[WC] Ta4Cr2C3 (P3m1, no. 156), Nb_Ta (site 4 of 4), substitution level 1/16: N(E) within ~0.4 eV of EF = 0.444 states/eV per atom
[DFT-PBEsol] FeRu3CoNi2 (Amm2, no. 38) (remark: doubtful): magnetic moment = 0.22 μB/atom